Calculated properties

1. the reaction CHCHCHCHC* + O* → CCHCHCHC* + OH* on Rh(111): optB88-vdW//rev-vdW-DF2 (remark: the same calculation in rev-vdW-DF2 missed its lab check) activation barrier from reactants adsorbed at infinite separation 1.42 eV
2. MoO<sub>2</sub>(CH<sub>3</sub>)I* + H* → MoO<sub>2</sub>I* + CH<sub>4</sub>* on Mo(321): RPBE//rev-vdW-DF2 (remark: only an estimate, as no saddle converged) activation barrier from reactants adsorbed at infinite separation 1.48 eV
3. the reaction CH2CHCHCH2* + O* → CH2CHCHCH* + OH* on Ru(10-11): optB88-vdW//rev-vdW-DF2 (remark: the same calculation in rev-vdW-DF2 missed its lab check) activation barrier from reactants adsorbed at infinite separation 1.32 eV
4. Ir(CH<sub>2</sub>CHCH<sub>2</sub>)<sub>3</sub>* + O* → Ir(CH<sub>2</sub>CHCH<sub>2</sub>)<sub>2</sub>* + CH<sub>2</sub>CH(CH<sub>2</sub>)O* on Ir(111): rev-vdW-DF2 (remark: this method missed its lab check; only an estimate, as no saddle converged) activation barrier from reactants adsorbed at infinite separation 0.50 eV
5. TiCl<sub>4</sub>* + SiCl<sub>3</sub>* → TiCl<sub>3</sub>* + SiCl<sub>4</sub>* step on the (111) surface of C54-phase TiSi<sub>2</sub> with Si termination: optB88-vdW//rev-vdW-DF2 (remark: the same calculation in rev-vdW-DF2 missed its lab check; further bonds break past the saddle) activation barrier from reactants adsorbed at infinite separation 0.95 eV
6. reaction Ti(CH3CH(CH3)O)2* + H* → Ti(CH3CH(CH3)O)* + CH3CH(CH3)OH* on Al-terminated γ-TiAl(110): rev-vdW-DF2 (remark: this method missed its lab check; the saddle is only one stage's, and another may be higher; DFT didn't follow the whole path) activation barrier from reactants adsorbed at infinite separation 2.38 eV
7. the reaction MoCl4* + Si* → MoCl3* + SiCl* on Si-terminated hexagonal MoSi2(10-11): optB88-vdW//rev-vdW-DF2 (remark: the same calculation in rev-vdW-DF2 missed its lab check; the surface itself rearranges) activation barrier from reactants adsorbed at infinite separation 0.33 eV
8. the reaction iPr-amd* + N2H4* → HiPr-amd* + NH2NH* on Cu(111), HiPr-amd: N,N'-diisopropylacetamidine, iPr-amd: N,N'-diisopropylacetamidinate: rev-vdW-DF2 (remark: this method missed its lab check) activation barrier from reactants adsorbed at infinite separation 0.56 eV